Simulation summary

[r²SCAN] Zr₅Pb₃Sb (P6₃/mcm, no. 193), Mg substitutional on Pb, 1 out of 12: substitution energy = 1.4 eV
[MVS] Na₄NpO₅ (I4/m, no. 87), F substitutional on O (6-fold site), 1 out of 15 (remark: doubtful: the cells may be in different spin or electronic states, so their differences needn't come from the stated change): net spin moment of the cell = 1.995 μB, largest spin moment on one atom = 1.385 μB
[HSEsol] SrTcO₃, slab model of the (110) surface, thickness ≈ 10 Å, indices referred to the ordered cell: calculated smallest direct gap = 1.828 eV
[HSE06] Ba₂Au₃Zn₄Sn (P4̄m2, no. 115), neutral interstitial C, pure-element reservoirs, 30-atom supercell (remark: doubtful: it includes the strain energy of another functional's geometry): defect formation energy = 2.8 eV